Calculated properties

At the r2SCAN meta-GGA level, a cadmium-on-magnesium substitution (Cd(Mg)) in bridgmanite (MgSiO₃) (substituted fraction x = 1/8) shows a length of lattice vector a of 4.956 Å, a lattice constant b of 6.940 Å, a length of lattice vector c of 4.820 Å, a mean dopant–neighbour distance over the 8 closest atoms of 2.311 Å and a per-atom volume change ΔV/V0 of 2.017 %. According to r2SCAN meta-GGA, Se substituting for P in In3GaPSb3 (R3m) (1 in 4) has a length of lattice vector a of 4.491 Å, a length of lattice vector c of 43.62 Å, a mean dopant–neighbour distance over the 4 closest atoms of 2.803 Å and a per-atom volume change ΔV/V0 of 1.815 %.